DFT results

compound  system  theory  remark  spin density integrated over the atom's Voronoi cell [electrons]
monoclinic HfO2  nearest-neighbor H_i–Zr_Hf pair, charge 0, spin 1/2, about C1 symmetry, nucleus: Hf with 7 O at 2.05 to 2.25 Å, 3.34 Å from the atom with the most spin  r²SCAN on HSE06 geometries  this charge is never the stable one  0.031